Formula, Space group, Case, Functional, Volume [Å³ per atom]
SrCdF4, P4/nmm, -, vdW-DF-cx, 14.7
ZrNbN2, P-6m2, +4.5% [11-20] uniaxial strain, r2SCAN, 11.6